First-principles data

C8H18N2S4 in C2/m
functional: DFT (PBEsol)
remark: doubtful: it includes the strain energy of another functional's geometry
formation energy: -0.15 eV per atom

RuO2 in P42/mnm, +6.75% shear strain between [100] and [001]
functional: GFN1-xTB (tight binding)
energy relative to the unstrained cell: 11.00 meV/atom
shear stress: 4.885 GPa

TaZrSe2Te2 in P-3m1, external pressure of 2 GPa
functional: r2SCAN+D3(BJ)
lattice constant a: 3.695 Å
lattice constant c: 12.60 Å
density: 7.638 g/cm³
mean distance to the nearest neighbour: 2.726 Å
shortest distance from Ta to its first shell of neighbours: 2.781 Å
longest distance from Ta to its first shell of neighbours: 2.781 Å

MoTi3Si4C8 in R3m, external pressure of 1.5 GPa
functional: MS1
density of states within about 0.4 eV of the Fermi level: 0.215 states/eV per atom